First-principles data

crystal; case; functional; result
hexagonal GaN; hydrogen in an interstitial position (Hᵢ), C3v-symmetric defect, net charge +1; r²SCAN; "H–N bond length at the defect 1.009 Å; net μ_spin 0 Bohr magnetons"
cubic BN; complex formed by hydrogen in an interstitial position and a boron vacancy (Hᵢ–V_{B}), C3v-symmetric defect, net charge 0; PBEsol at r²SCAN's lattice; "H–N bond length at the defect 1.041 Å; H...N separation between the hydrogen of the defect and the closest acceptor it points towards 1.996 Å"